First-principles data

| Crystal | Symmetry | System | Theory | Remark | Result |
|---|---|---|---|---|---|
| Cr6PdGa | Pm-3 | - | TM | - | calculated Eg 0.00 eV |
| OF2 | Pnma | pressurized to 8 GPa | r2SCAN+D3(BJ) | doubtful | V/N 10.0 Å3/atom |
| Fe4Ir | I4/m | +2.4% biaxial strain in (100), no Poisson relaxation | r2SCAN meta-GGA | - | net spin moment 2.39 μB per atom |
| Ga2AlB2N5 | Imm2 | - | HSE06 hybrid DFT | - | strong optical absorption onset E_onset at 10 μm⁻¹ 5.566 eV; power reflection coefficient at 589 nm 13.82 %; real part of the complex refractive index at 589 nm 2.183; Im(ñ) at 589 nm 0.000; real part of the complex refractive index at 193 nm 2.708; Im(ñ) at 193 nm 0.362 |